DFT results

We ran r²SCAN on BaSr2SiO5 [I4/mcm] and found that its D_calc is 5.22 g/cc, its E_compound − E_competing phases is 5 meV/atom and its crystal binding energy relative to isolated atoms is 5.94 eV/atom.
We ran r²SCAN on LaMnSiF [#166] and found that its D_calc is 5.00 g/cc, its E_compound − E_competing phases is 171 meV/atom, its crystal binding energy relative to isolated atoms is 4.92 eV/atom and its density of states at the Fermi level is 0.28 per eV per atom.
When Li₂HfO₃ [#15] is calculated with r²SCAN, the D_calc is 6.69 g/cc, the E_compound − E_competing phases is -23 meV/atom and the crystal binding energy relative to isolated atoms is 6.01 eV/atom. When Li2HfO3 (Cc) is measured, the density is 6.54 g/cm³ (directly measured, not X-ray density).
When Mn₃Co₁₃Be₂Si₂ [#123] is calculated with r²SCAN, the D_calc is 7.77 g/cc, the crystal binding energy relative to isolated atoms is 4.59 eV/atom and the density of states at the Fermi level is 0.68 per eV per atom.